Simulation summary

bare Si(100) in the p(2×2) buckled-dimer reconstruction, surface Si atom (bonded to 3 Si, and to O of the adsorbate; 0.4 Å below the adsorbate-free surface's top heavy atom) beside reacted Mo(CO)6 (split into C5MoO5 (on Si) and CO (on Si)), adsorbed at a surface density of 0.85 × 10¹⁴ per cm²
functional: r²SCAN ΔSCF on r²SCAN+rVV10 geometries
remark: its lab check passed, but had no case like this; other products may be lower
core-level Si 2p3/2 binding energy (from the vacuum level of the adsorbate-free surface, calibrated to one measured line): 105.22 eV
core-level Si 2p3/2 binding-energy shift (relative to the substrate's own line): 0.98 eV
initial-state part of the Si 2p3/2 shift (relative to the substrate's own line): 0.89 eV
final-state (screening) part of the Si 2p3/2 shift (relative to the substrate's own line): 0.09 eV